First-principles data

With MACE-MPA-0 (machine-learned potential), we obtain for double perovskite Ba2CoMoO6 a G_VRH of 30.39 GPa, a Young's modulus (Voigt–Reuss–Hill average) of 83.47 GPa, an elastic stiffness constant C11 of 124.0 GPa, an elastic stiffness constant C12 of 103.0 GPa, an elastic stiffness constant C44 of 59.76 GPa and a Voigt-Reuss-Hill Poisson ratio ν_VRH of 0.373.